Within MACE-MPA-0 (machine-learned potential), Hg5MgSe2Te4 (#156) is found to have a bulk elastic modulus of 36 GPa.